formula	symmetry	system	method	remark	result
Y2MnAsO8	I-4m2	-	r2SCAN+rVV10	-	orientationally averaged effective hole mass (harmonic average) 3.740 m₀; largest single-site spin moment (m$_{max}$) 1.518 Bohr magnetons
Bi$_{4}$CsPt$_{2}$Rb$_{3}$	Amm2	-	DFT-r2SCAN	doubtful	orientationally averaged effective hole mass (harmonic average) 1.198 m₀
Ag$_{2}$MgS$_{2}$SiTe$_{2}$	C2	-	optB88-vdW	doubtful	orientationally averaged effective hole mass (harmonic average) 1.029 m₀
CdMg$_{2}$S$_{3}$SeZn	Amm2	-	DFT-PBEsol	-	orientationally averaged effective hole mass (harmonic average) 0.459 m₀; G$_{Hill}$ 19.71 GPa; Hill-averaged Young's modulus 53.22 GPa; maximum zone-centre vibrational frequency of the computational cell 337.8 cm-1; enthalpy of mixing ΔH$_{mix}$ from the Amm2 end members Mg$_{2}$Cd$_{2}$S$_{3}$Se and Mg$_{2}$Zn$_{2}$S$_{3}$Se 19.84 meV/atom; VRH Poisson's ratio 0.350
AgPS$_{4}$Zn	I$\bar{4}$	-	DFT-r2SCAN	-	orientationally averaged effective hole mass (harmonic average) 0.818 m₀
Al$_{2}$GaIn$_{3}$N$_{6}$	C2	-	r2SCAN+D3(BJ)	doubtful	orientationally averaged effective hole mass (harmonic average) 0.411 m₀
AgCl$_{3}$Na$_{2}$	I4/mmm	-	TASK	-	orientationally averaged effective hole mass (harmonic average) 0.820 m₀
CdSe$_{5}$Sn$_{5}$Te	Cm	-	DFT-r2SCAN	-	orientationally averaged effective hole mass (harmonic average) 0.179 m₀
CaIn2O4	Cmcm	-	DFT-r2SCAN	doubtful	orientationally averaged effective hole mass (harmonic average) 1.313 m₀
BaCaSe$_{4}$Ti	P2$_{1}$/m	-	DFT-PBEsol	doubtful	orientationally averaged effective hole mass (harmonic average) 1.036 m₀
O$_{8}$P$_{2}$W	P$\bar{3}$m1	-	rVV10	doubtful	orientationally averaged effective hole mass (harmonic average) 6.353 m₀
AsClSe	C2/m	two-dimensional crystal, 1 layer	PBEsol+D3	-	orientationally averaged effective hole mass (harmonic average) 0.633 m₀
CdSTe$_{3}$Zn$_{3}$	Cm	-	DFT-r2SCAN	-	orientationally averaged effective hole mass (harmonic average) 0.252 m₀
Ag$_{2}$Sc$_{2}$Se$_{3}$Sr$_{2}$Te$_{3}$	Amm2	-	mTASK	-	orientationally averaged effective hole mass (harmonic average) 0.435 m₀; median photon energy of the optical transitions 5.434 eV
AgCd$_{2}$GaS$_{4}$	I$\bar{4}$2m	-	DFT-PBEsol	-	orientationally averaged effective hole mass (harmonic average) 0.377 m₀; G$_{Hill}$ 19.59 GPa; Hill-averaged Young's modulus 53.49 GPa; C$_{11}$ 82.69 GPa; C$_{12}$ 59.15 GPa
Cl$_{2}$PtTe	P$\bar{1}$	-	rev-vdW-DF2	doubtful: two programs disagree under rev-vdW-DF2	orientationally averaged effective hole mass (harmonic average) 1.276 m₀